{"formula": "clean (110) surface of NiAl", "case": "C atom (bonded to H, N and 2 C; one of 2 alike) of intact adsorbed SiH3(NiPr2), adsorbed at a surface density of 1.08 × 10¹⁴ per cm²", "xc": "r2SCAN+rVV10", "remark": "partly dissociated, with a bond stretched by over 18%", "d(C–H) [Å]": 1.10, "d(C–N) [Å]": 1.48, "length of the shortest carbon–carbon bond [Å]": 1.52, "C-C bond length (max) [Å]": 1.53, "vertical distance above the highest heavy atom of the adsorbate-free surface [Å]": 3.3}
{"formula": "hydroxyl-covered monoclinic ZrO2(-111) with a bridging OH density of 4.5 × 10¹⁴ cm⁻²", "case": "C atom (bonded to H and 2 C) of intact adsorbed hexafluoroacetylacetone (enol), adsorbed at a surface density of 0.75 × 10¹⁴ per cm²", "xc": "r2SCAN+rVV10", "remark": "at best metastable, as a reacted form is lower; a bond of the surface opens", "d(C–H) [Å]": 1.08, "length of the shortest carbon–carbon bond [Å]": 1.34, "C-C bond length (max) [Å]": 1.50, "vertical distance above the highest heavy atom of the adsorbate-free surface [Å]": 2.1}
{"formula": "gaseous tricarbonyl(2,3-dimethylbutadiene)ruthenium (Ru(dmbd)(CO)3)", "case": "C atom (bonded to 3 H and C; one of 2 alike), molecule in vacuo", "xc": "r2SCAN+rVV10", "d(C–H) [Å]": 1.09, "C-C bond distance [Å]": 1.50}
{"formula": "clean Ru(0001) surface", "case": "C atom (in C9H15Pt; bonded to 2 H and C, and to Ru of the surface) of the adsorbed product of the step Pt(MeCp)Me3 → C9H15Pt* + H* (Pt(MeCp)Me3 dissociates at a C-H bond of the ring's methyl), adsorbed at a surface density of 0.99 × 10¹⁴ per cm²", "xc": "r2SCAN+rVV10", "remark": "the product may have lower forms", "d(C–H) [Å]": 1.09, "C-C bond distance [Å]": 1.45, "C(adsorbate)-Ru(surface) bond distance [Å]": 2.17, "vertical distance above the highest heavy atom of the adsorbate-free surface [Å]": 2.2}
{"formula": "pristine (0001) facet of α-phase Al2O3", "case": "C atom (bonded to 3 H and N; one of 3 alike) of intact adsorbed NMe3, adsorbed at a surface density of 0.73 × 10¹⁴ per cm²", "xc": "r2SCAN+rVV10", "d(C–H) [Å]": 1.09, "d(C–N) [Å]": 1.48, "vertical distance above the highest heavy atom of the adsorbate-free surface [Å]": 2.8}
{"formula": "hydroxylated (001) surface of anatase TiO2 with 4.7 terminal OH groups per nm²", "case": "C atom (in C9H21O3Ti; bonded to 3 H and C; one of 6 alike) of the adsorbed product of the step O-H* + Ti(OiPr)4 → O-Ti(OiPr)3* + iPrOH, adsorbed at a surface density of 0.78 × 10¹⁴ per cm²", "xc": "r2SCAN+rVV10", "remark": "the real surface's full reconstruction is left out; the product may have lower forms", "d(C–H) [Å]": 1.09, "C-C bond distance [Å]": 1.52, "vertical distance above the highest heavy atom of the adsorbate-free surface [Å]": 2.6}
{"formula": "α-cristobalite SiO2(101) with 4.9 single silanols per nm²", "case": "C atom (in C2H8HfInO3; bonded to 3 H and In; one of 2 alike) of the adsorbed product of the step Hf-O-H* + InMe3 → Hf-O-InMe2* + CH4 (earlier: HfCl4 binds at O-H and loses Cl as HCl, then H2O replaces the grafted group's Cl with OH, releasing HCl (three times)), coverage 0.61 per nm²", "xc": "r2SCAN+rVV10", "remark": "the product may have lower forms", "d(C–H) [Å]": 1.09, "d(C–In) [Å]": 2.14, "vertical distance above the highest heavy atom of the adsorbate-free surface [Å]": 2.0}
{"formula": "Ir(111)-(2×2) with 0.25 ML of O in fcc sites", "case": "C atom (in C6H15O3Si; bonded to 2 H, O and C; C-O 1.42 Å, C-C 1.51 Å; one of 2 alike) of reacted Si(OEt)4 (split into C6H15O3Si (on Ir and O) and C2H5O (on Ir)), adsorbed at a surface density of 0.98 × 10¹⁴ per cm²", "xc": "r2SCAN+rVV10", "remark": "other products may be lower", "d(C–H) [Å]": 1.10, "vertical distance above the highest heavy atom of the adsorbate-free surface [Å]": 2.3}
{"formula": "Si(110), with one H on each top Si atom", "case": "C atom (in C2H5O2; bonded to H, 2 O and C) of reacted acetic acid (turned into C2H5O2 (with H from the slab, on Si)), coverage 0.80 per nm²", "xc": "r2SCAN+rVV10", "remark": "other products may be lower", "d(C–H) [Å]": 1.10, "minimum C–O bond length [Å]": 1.41, "largest bond length d(C–O) [Å]": 1.42, "C-C bond distance [Å]": 1.51, "vertical distance above the highest heavy atom of the adsorbate-free surface [Å]": 2.6}
{"formula": "bare TiN(100)", "case": "C atom (bonded to 3 H and O; one of 4 alike) of intact adsorbed Hf(OMe)4, coverage 0.86 per nm²", "xc": "r2SCAN+rVV10", "d(C–H) [Å]": 1.10, "d(C–O) [Å]": 1.41, "vertical distance above the highest heavy atom of the adsorbate-free surface [Å]": 2.9}
{"formula": "clean (110) surface of RuAl", "case": "C atom (bonded to 2 H, C and Ru; one of 2 alike) of intact adsorbed tricarbonyl(2,3-dimethylbutadiene)ruthenium, adsorbed at a surface density of 1.00 × 10¹⁴ per cm²", "xc": "r2SCAN+rVV10", "remark": "at best metastable, as a reacted form is lower", "d(C–H) [Å]": 1.08, "C-C bond distance [Å]": 1.42, "d(C–Ru) [Å]": 2.19, "vertical distance above the highest heavy atom of the adsorbate-free surface [Å]": 4.0}
{"formula": "bare C54-TiSi2(001)", "case": "C atom (bonded to 2 H, O and C) of intact adsorbed EtOH, coverage 0.64 per nm²", "xc": "r2SCAN+rVV10", "remark": "the thin slab distorts; the surface is metastable, as it has a lower form", "d(C–H) [Å]": 1.09, "d(C–O) [Å]": 1.45, "C-C bond distance [Å]": 1.51, "vertical distance above the highest heavy atom of the adsorbate-free surface [Å]": 3.2}
{"formula": "cubic diamond (C)", "case": "C–H complex (C_i–H_i), defect charge -1, Cs point symmetry", "xc": "HSE06 at r2SCAN's lattice", "C–H bond length at the defect [Å]": 1.014}
{"formula": "gaseous isopropoxodimethylgallium (GaMe2(OiPr))", "case": "C atom (bonded to 3 H and Ga; one of 2 alike), molecule in vacuo", "xc": "r2SCAN+rVV10", "d(C–H) [Å]": 1.09, "d(C–Ga) [Å]": 1.94}
{"formula": "clean m-HfO2(-111)", "case": "C atom (in C2H6N; bonded to 3 H and N; C-N 1.45 Å) of reacted SiMe2(NMe2)2 (split into C4H12NSi (on Hf and O) and C2H6N (on Hf)), adsorbed at a surface density of 0.76 × 10¹⁴ per cm²", "xc": "r2SCAN+rVV10", "remark": "other products may be lower", "d(C–H) [Å]": 1.10, "vertical distance above the highest heavy atom of the adsorbate-free surface [Å]": 1.5}
{"formula": "bare Mo(110)", "case": "C atom (bonded to 2 H and 2 C; one of 2 alike) of intact adsorbed BuOH, coverage 0.89 per nm²", "xc": "r2SCAN+rVV10", "d(C–H) [Å]": 1.10, "C-C bond distance [Å]": 1.52, "vertical distance above the highest heavy atom of the adsorbate-free surface [Å]": 3.7}
{"formula": "a-InGaZnO4 (6.9 OH/nm²)", "case": "C atom (bonded to H and 2 C; one of 4 alike) of intact adsorbed InCp, adsorbed at a surface density of 0.86 × 10¹⁴ per cm²", "xc": "r2SCAN+rVV10", "remark": "one small patch, and a learned potential made the glass; the surface is metastable, as it has a lower form; partly dissociated, with a bond stretched by over 18%", "d(C–H) [Å]": 1.08, "length of the shortest carbon–carbon bond [Å]": 1.39, "C-C bond length (max) [Å]": 1.43, "vertical distance above the highest heavy atom of the adsorbate-free surface [Å]": -0.8}
{"formula": "clean (110) surface of GaAs", "case": "C atom (in CH3; bonded to 3 H, and to Ga of the surface) of reacted InMe3 (split into C2H6In (on As) and CH3 (on Ga)), adsorbed at a surface density of 0.74 × 10¹⁴ per cm²", "xc": "r2SCAN+rVV10", "remark": "other products may be lower", "d(C–H) [Å]": 1.09, "C(adsorbate)-Ga(surface) bond distance [Å]": 1.97, "vertical distance above the highest heavy atom of the adsorbate-free surface [Å]": 1.5}
{"formula": "bare Cu(111)", "case": "C atom (in C6H16NSi; bonded to 3 H and C; one of 4 alike) of reacted SiH3(NiPr2) (split into C6H16NSi (on Cu) and H (on Cu)), coverage 1.14 per nm²", "xc": "r2SCAN+rVV10", "remark": "other products may be lower", "d(C–H) [Å]": 1.09, "C-C bond distance [Å]": 1.53, "vertical distance above the highest heavy atom of the adsorbate-free surface [Å]": 5.3}
{"formula": "gaseous pentamethylcyclopentadiene (C5Me5H)", "case": "C atom (bonded to H and 3 C), molecule in vacuo", "xc": "r2SCAN+rVV10", "d(C–H) [Å]": 1.10, "length of the shortest carbon–carbon bond [Å]": 1.51, "C-C bond length (max) [Å]": 1.53}
{"formula": "adsorbate-free Ge(100) with buckled Ge-Ge dimers in a p(2×2) arrangement", "case": "C atom (bonded to 3 H and C; one of 2 alike) of intact adsorbed acetylacetone (enol), adsorbed at a surface density of 0.78 × 10¹⁴ per cm²", "xc": "r2SCAN+rVV10", "d(C–H) [Å]": 1.09, "C-C bond distance [Å]": 1.49, "vertical distance above the highest heavy atom of the adsorbate-free surface [Å]": 2.8}
{"formula": "(0001)-oriented β-Si3N4 with surface concentrations of 6.0 × 10¹⁴ NH2/cm² and 6.0 × 10¹⁴ NH/cm²", "case": "C atom (in C2H6ClSi; bonded to 3 H and Si; one of 2 alike) of the adsorbed product of the step N-H* + SiMe3Cl → N-SiMe2Cl* + CH4, adsorbed at a surface density of 0.67 × 10¹⁴ per cm²", "xc": "r2SCAN+rVV10", "remark": "the product may have lower forms", "d(C–H) [Å]": 1.09, "d(C–Si) [Å]": 1.86, "vertical distance above the highest heavy atom of the adsorbate-free surface [Å]": 2.4}
{"formula": "bare Rh(111)", "case": "C atom (bonded to 2 H and O, and to Rh of the surface) of intact adsorbed HCHO, coverage 1.01 per nm²", "xc": "r2SCAN+rVV10", "d(C–H) [Å]": 1.10, "d(C–O) [Å]": 1.38, "C(adsorbate)-Rh(surface) bond distance [Å]": 2.06, "vertical distance above the highest heavy atom of the adsorbate-free surface [Å]": 2.0}
{"formula": "pristine (010) facet of Pnma NiSi (smallest lattice constant b)", "case": "C atom (bonded to 3 H and Si; one of 3 alike) of intact adsorbed SiMe3Cl, adsorbed at a surface density of 0.89 × 10¹⁴ per cm²", "xc": "r2SCAN+rVV10", "remark": "the thin slab distorts; the surface is metastable, as it has a lower form; at best metastable, as a reacted form is lower", "d(C–H) [Å]": 1.09, "d(C–Si) [Å]": 1.86, "vertical distance above the highest heavy atom of the adsorbate-free surface [Å]": 3.2}
{"formula": "clean W(110) surface", "case": "C atom (bonded to H and 2 C, and to 2 W of the surface; C-C 1.46 to 1.47 Å, C-surface W 2.43 to 2.45 Å; one of 2 alike) of intact adsorbed PhSH, adsorbed at a surface density of 0.88 × 10¹⁴ per cm²", "xc": "r2SCAN+rVV10", "remark": "at best metastable, as a reacted form is lower", "d(C–H) [Å]": 1.11, "vertical distance above the highest heavy atom of the adsorbate-free surface [Å]": 2.0}